Simulation summary

compound, space group, case, theory, remark, formation energy from the elements [eV/atom]
scandium yttrium indium oxide (Sc2YInO6), "R3, No. 146", -, MACE-MPA-0+D3(BJ) (machine-learned potential), -, -3.24
TiSrGeO5, "P21/c, No. 14", -, revPBE, doubtful: it includes the strain energy of another functional's geometry, -2.56
Ga3InP2Sb2, "Fmm2, No. 42", -, PBE+D3(BJ), -, -0.16
GaIn3Te2Se2, "Cm, No. 8", "two-dimensional crystal, 1-layer", PBE+D3(BJ), -, -0.30